Computed values

With PBE, we obtain for NbSiC2 (space group P3m1) (-1% biaxial strain in the (0001) plane) a lattice parameter along the a axis of 3.179 Å, a unit cell dimension c of 16.68 Å, a density of 4.948 g/cm3, an average nearest-neighbour interatomic distance of 1.962 Å, a shortest C–X distance (X in the first shell) of 1.901 Å and a longest C–neighbour distance in the first coordination sphere of 2.159 Å.
With MACE-MPA-0 (machine-learned potential), we obtain for tetragonal TiMoRu3Co3 (space group #115) a Voigt–Reuss–Hill shear modulus of 101.8 GPa, a polycrystalline Young's modulus (Hill) of 265.6 GPa, a C11 of 316.4 GPa, a C12 of 175.3 GPa, a C13 of 184.0 GPa and a C33 of 324.1 GPa.
Calculations on trigonal ordered Cd0.5Zn0.5S (space group #156) (under biaxial strain of +0.5% in the (0001) plane) with mBJ yield a direction-averaged hole mass m_h (harmonic mean) of 0.746 m_0.
Calculations on orthorhombic WHfO4 (space group #65) (under biaxial strain of -2.4% in the (001) plane) with LDA yield a DOS within ~0.2 eV of E_F of 0.762 states/eV per atom.